We ran r2SCAN on the O-site F dopant in a-InGaZnO4 (3 K/ps quench) (charge -1, as a fluoride ion, with two electrons trapped near it, with F bonded to Ga at 2.10 Å, Zn at 2.14 Å, In at 2.17 Å) (remark: a learned potential made the glass; in a larger cell the conduction band may take its electrons) and found that its highest harmonic vibrational frequency of the defect atoms (host fixed) is 378 1/cm and its Bader charge of that F is -0.80 e.

We ran r2SCAN on F on O's site in amorphous In-Ga oxide (In:Ga = 2:1) (charge +1, as a fluoride ion, with F bonded to Ga at 2.01 Å, In at 2.15 Å, In at 2.32 Å) (remark: a learned potential made the glass) and found that its highest harmonic vibrational frequency of the defect atoms (host fixed) is 423 1/cm and its Bader charge of that F is -0.79 e.